DFT results

Formula, Symmetry, System, Method, Result
tetragonal ordered PbTe₀.₅S₀.₅(110) surface, P4/mmm, 12.6 Å slab, vdW-DF-cx, calculated minimum direct energy gap 0.659 eV
tetragonal Si₂CGe, P-4m2, "P on the Ge site (P_Ge), substitution level 1/8", AM05, "near-Fermi-level density of states (DOS, window half-width ≈ 0.4 eV) 0.145 states/eV per atom"